DFT results

According to r2SCAN meta-GGA, TbPoF (space group P2₁3, cubic) (remark: 4f moments left out) has a net moment of 0.00 μB per atom. At the r2SCAN meta-GGA level, Mg₅O₆ (space group I4/mmm, tetragonal) shows a volume of 9.7 Å³ per atom. According to r²SCANh, NbMgLiO₄ (space group Imma, orthorhombic) has an energy of formation of -2.80 eV per atom. According to r²SCANh, W₂NdPrN₆ (space group R3, rhombohedral) has a volume of 12.7 Å³ per atom. At the r2SCAN meta-GGA level, HfAl₂O₅ (space group Cmcm, orthorhombic) shows a net moment of 0.00 μB per atom. According to PBEsol, with the gap widened to HSE06's, CuBS2 (space group I-42d) (carriers: electrons) has an electronic permittivity with the gap widened to HSE06's of 7.3 and a static permittivity with the gap widened to HSE06's of 8.5. At the r2SCAN meta-GGA level, Ti₂Hf₃B₈N (space group P6̄m2, hexagonal) shows a volume of 9.6 Å³ per atom. At the r2SCAN meta-GGA level, a (101̄) slab of TiScO₃ (space group Cc, monoclinic) shows a surface energy of 1.38 J/m². According to r²SCAN+rVV10, Sc15Os5C19 (space group Cm) (wavelength: 633, thickness: 10) has a least plasma energy over polarisations of 0.99 eV, a ratio of the second-greatest to the greatest of the three principal plasma energies of 0.32, a reflectance at 633 nm of 47 %, a plasmonic quality −ε1/ε2 at 633 nm of 0.00, a lightness L* of 73 and a redness a* of 2. According to r2SCAN meta-GGA, Cs2SeO3 (space group P-3m1) has a bulk modulus of 22 GPa. According to the bands' velocities (r²SCAN, with PBEsol's spin-orbit correction), BiTh₂Te (space group P4/mmm, tetragonal) (spin-orbit: if heavy) has a plasma energy in r2SCAN, with any correction for spin-orbit coupling of 3.66 eV. According to r2SCAN meta-GGA, W₇Ti₂La₄O₂₇ (space group Cmmm, orthorhombic) has a bulk modulus of 229 GPa. According to r²SCAN+U, Pd₃Cu₂O₈ (space group P1̄, triclinic) has a net moment of 0.00 μB per atom. According to HSE06 hybrid DFT, Tl2AgAuGe2Te6 (space group C2/c) has a computed band gap of 0.86 eV. According to r2SCAN meta-GGA, Sn8O15F (space group Pmm2) (no spin) has an energy of formation of -1.85 eV per atom. At the r2SCAN meta-GGA level, ScCaO₂ (space group Fd3̄m, cubic) shows a least plasma energy over polarisations of 4.56 eV, a ratio of the second-greatest to the greatest of the three principal plasma energies of 1, a share of sunlight that a flat surface absorbs of 26 %, a transmittance of daylight through a film 10 nm thick of 89 %, a plasmonic quality −ε1/ε2 at 633 nm of 4.17 and a reflectance at 633 nm of 83 %. As measured, Zr0.5Ti0.5O2 (Pbcn) has a refractive index of 2.2 (film, at 500 nm). At the r²SCAN, of the electrons alone, at long wavelengths level, ordered Zr₀.₅Ti₀.₅O₂ (space group I4₁/a, tetragonal) shows a birefringence of 0.185 and a refractive index of 2.347. According to r2SCAN meta-GGA, BeGe₂O₅ (space group Pnnm, orthorhombic) has a volume of 10.4 Å³ per atom. At the r²SCAN+rVV10 level, Pd₃Te₄ (space group R3̄m, rhombohedral) shows a bulk modulus of 65 GPa. When BeO (P63mc) is measured, the band gap is 10.59 eV (ground-state structure, not zinc-blende; at Γ). At the HISS level, BeO (space group F-43m) shows a computed band gap by HISS of 9.70 eV and a computed excess of the least direct gap over the band gap by HISS of 1.07 eV. At the HSE06 with independent particles, at long wavelengths level, AgLiF₄ (space group C2/c, monoclinic) (wavelength: 193) shows a long-wave refractive index by independent particles on HSE06's bands of 1.72 and a long-wave birefringence by independent particles on HSE06's bands of 0.251. According to HSE06 hybrid DFT, BeTb₆I₁₂ (space group R3̄, rhombohedral) (remark: 4f levels left out) has a computed least direct gap of 0.95 eV. At the DFT (PBEsol) level, Ti₂GaLiO₆ (space group C2/m, monoclinic) shows a net moment of 0.00 μB per atom. At the r²SCANh level, Ga₄GeSe₄ (space group I4̄, tetragonal) shows a volume of 24.4 Å³ per atom. At the perturbation theory (r²SCAN) level, AgCuAsP₃ (space group P2₁/c, monoclinic) (temperature: 600, bands: hse06, carriers: holes, doping: 19) shows an electronic permittivity, as AMSET was given it of 15.7. At the r2SCAN meta-GGA level, Cu₂PbSiTe₄ (space group P3₁21, trigonal) shows an energy of formation of -0.14 eV per atom. At the Boltzmann equation in r²SCAN level, ZnSiCO (space group R3m, rhombohedral) (temperature: 300, grain: 20) shows a mean lattice thermal conductivity at 300 K by the Boltzmann equation in r2SCAN of 34.78 W/(m K), a lattice thermal conductivity in its worst direction at 300 K by the Boltzmann equation in r2SCAN of 31.89 W/(m K), a ratio of the best direction's lattice thermal conductivity to the worst's at 300 K by the Boltzmann equation in r2SCAN of 1.14, a mean width of the phonons, as a share of their frequency, at 300 K by the Boltzmann equation in r2SCAN of 0.78 %, a share of the lattice thermal conductivity that is tunnelling between modes at 300 K by the Boltzmann equation in r2SCAN of 0.78 % and a mean lattice thermal conductivity in r2SCAN at 300 K in grains of 20 nm of 10.0 W/(m K). According to r2SCAN meta-GGA, FePd3 (space group P63/mmc) has a shear modulus of 49 GPa and a Young's modulus of 134 GPa. According to r²SCAN+D4, Li2Se2 (space group P63/mmc) has a density of 3.71 g/cm³ and an energy above competing phases of 59 meV/atom. At the r2SCAN meta-GGA level, a (103) slab of TcTa₃ (space group P4/mmm, tetragonal) shows a surface energy of 3.07 J/m². At the r²SCAN+U level, V₅Na₃O₁₂ (space group Ia3̄d, cubic) shows a net moment of 0.20 μB per atom. According to DFT (PBEsol), Al₃Be (space group Pm3̄m, cubic) has a volume of 14.4 Å³ per atom.